Simulation summary

La8AuGe5 [I-4]
functional: r²SCAN
average Bader charge of La: 1.38 e
average Bader charge of Au: -1.68 e
average Bader charge of Ge: -1.87 e

Rb$_3$MnO$_4$ (rubidium manganese oxide) [C2]
functional: r2SCAN+U
average Bader charge of Rb: 0.86 e
average Bader charge of Mn: 1.94 e
average Bader charge of O: -1.13 e

Tl4CaU3O12 [Im-3m]
functional: r²SCAN
average Bader charge of Tl: 0.77 e
average Bader charge of Ca: 1.65 e
average Bader charge of U: 2.99 e
average Bader charge of O: -1.14 e

TlSbSe$_2$ [P2$_1$/m]
functional: r2SCAN+rVV10
average Bader charge of Tl: 0.54 e
average Bader charge of Sb: 0.98 e
average Bader charge of Se: -0.76 e

La2RuPt [P4/mmm]
functional: r²SCAN
average Bader charge of La: 1.37 e
average Bader charge of Ru: -1.34 e
average Bader charge of Pt: -1.39 e

La$_2$Pt$_4$GeAs$_3$ [P$\bar{4}$m2]
functional: r²SCAN
average Bader charge of La: 1.67 e
average Bader charge of Pt: -0.84 e
average Bader charge of Ge: 0.28 e
average Bader charge of As: -0.09 e

SrCuMnTe$_3$ (strontium copper manganese telluride) [Cmcm]
functional: r2SCAN+rVV10
average Bader charge of Sr: 1.47 e
average Bader charge of Cu: 0.17 e
average Bader charge of Mn: 1.00 e
average Bader charge of Te: -0.88 e

intermetallic Ba$_2$Pt$_2$In [Immm]
functional: r²SCAN
average Bader charge of Ba: 1.19 e
average Bader charge of Pt: -1.18 e
average Bader charge of In: -0.01 e